Computed values

Within rev-vdW-DF2, the elementary step Hf(NH)Cl$_{3}$* → Hf(NH)Cl$_{2}$* + Cl* at the Hf/N-terminated (100) surface of HfN is found to have a d(Hf–Cl) at the transition state for the bond being cleaved of 4.09 Å, a ν$_{imag}$ of the transition state (magnitude, slab frozen) of 39 1/cm, a Q$_{ads}$^TS (Bader, net) of -1.29 e and a zero-point energy correction to the forward activation energy of -0.02 eV.